{"formula": "Li2BeO2", "sg": "Pna21, no. 33", "case": "neutral missing oxygen atom (VO)", "xc": "r²SCAN", "change of the net moment by a vacancy [μB]": 0.00}
{"formula": "Ir19Al18Si24", "sg": "I4/mmm, no. 139", "case": "neutral missing iridium atom (VIr)", "xc": "r²SCAN", "change of the net moment by a vacancy [μB]": 0.00}
{"formula": "Ni7Ti9O24", "sg": "R3, no. 146", "case": "neutral missing oxygen atom (VO)", "xc": "r²SCAN", "change of the net moment by a vacancy [μB]": 0.00}
{"formula": "Na7Cu2Ag2TlAs4", "sg": "Cm, no. 8", "case": "neutral missing silver atom (VAg)", "xc": "r2SCAN+rVV10", "change of the net moment by a vacancy [μB]": 0.00}
{"formula": "Ca8W7TeO32", "sg": "P-4, no. 81", "case": "neutral missing oxygen atom (VO)", "xc": "r²SCAN", "change of the net moment by a vacancy [μB]": 0.00}
{"formula": "Mn4Co4Ni4GeSi3", "sg": "P4mm, no. 99", "case": "neutral missing cobalt atom (VCo)", "xc": "r²SCAN", "change of the net moment by a vacancy [μB]": -2.2}
{"formula": "Y3AgO6", "sg": "P-1, no. 2", "case": "neutral missing oxygen atom (VO)", "xc": "r²SCAN", "change of the net moment by a vacancy [μB]": 0.00}
{"formula": "SrV2O(PO4)2", "sg": "Pnma, no. 62", "case": "neutral missing vanadium atom (Va_V)", "xc": "r2SCAN+U", "change of the net moment by a vacancy [μB]": -5}
{"formula": "Gd12Ga4O23", "sg": "Pm, no. 6", "case": "neutral missing gallium atom (VGa)", "xc": "r²SCAN", "change of the net moment by a vacancy [μB]": -1}
{"formula": "Tl2CuTaTe4", "sg": "C2/c, no. 15", "case": "neutral missing copper atom (VCu)", "xc": "r2SCAN+rVV10", "change of the net moment by a vacancy [μB]": 0.00}
{"formula": "LTT Nd2NiO4", "case": "neutral missing nickel atom (VNi)", "xc": "r2SCAN+U", "remark": "4f moments left out", "change of the net moment by a vacancy [μB]": 0.00}
{"formula": "Tl3Ru4O14", "sg": "C2", "case": "neutral O vacancy", "xc": "r²SCAN", "change of the net moment by a vacancy [μB]": 0.56}
{"formula": "CuZn19SnGe19N40", "sg": "P1, no. 1", "case": "neutral missing copper atom (VCu)", "xc": "r²SCAN", "change of the net moment by a vacancy [μB]": 1}
{"formula": "Mn2TiO6", "sg": "Pnnm, no. 58", "case": "neutral missing oxygen atom (VO)", "xc": "r²SCAN", "change of the net moment by a vacancy [μB]": 2}
{"formula": "Zn2GeS4", "sg": "I-42m, no. 121", "case": "neutral missing zinc atom (VZn)", "xc": "r²SCAN", "change of the net moment by a vacancy [μB]": 2}
{"formula": "Mg3W2TeO12", "sg": "P2/c, no. 13", "case": "neutral missing oxygen atom (VO)", "xc": "HSE", "change of the net moment by a vacancy [μB]": 0.00}
{"formula": "Li4Cd2P2Se", "sg": "P-3m1", "case": "neutral Se vacancy", "xc": "r²SCAN", "change of the net moment by a vacancy [μB]": 0.00}
{"formula": "Al2VO4", "sg": "Imma, no. 74", "case": "neutral missing oxygen atom (Va_O)", "xc": "r²SCAN", "change of the net moment by a vacancy [μB]": 0.00}
{"formula": "Ag2Te2Se", "sg": "R-3m, no. 166", "case": "neutral missing silver atom (VAg)", "xc": "r2SCAN+rVV10", "change of the net moment by a vacancy [μB]": 0.00}
{"formula": "Cr2GeC MAX phase", "sg": "P63/mmc", "case": "neutral Ge vacancy", "xc": "GGA-PBEsol", "change of the net moment by a vacancy [μB]": 0.90}
{"formula": "Cs12Ag5BiCuV5Te20Se4", "sg": "F222, no. 22", "case": "neutral missing silver atom (Va_Ag)", "xc": "r2SCAN+rVV10", "change of the net moment by a vacancy [μB]": 0.84}
{"formula": "FeGa(AsO4)2", "sg": "P3221", "case": "neutral O vacancy", "xc": "r2SCAN+U", "change of the net moment by a vacancy [μB]": 0.00}
{"formula": "Hf5Ir2Cu3AlSn4", "sg": "Cmc21, no. 36", "case": "neutral missing copper atom (VCu)", "xc": "r²SCAN", "change of the net moment by a vacancy [μB]": 0.00}
{"formula": "Ba9Bi2Te6", "sg": "Cmcm, no. 63", "case": "neutral missing tellurium atom (VTe)", "xc": "r2SCAN+rVV10", "change of the net moment by a vacancy [μB]": 0.97}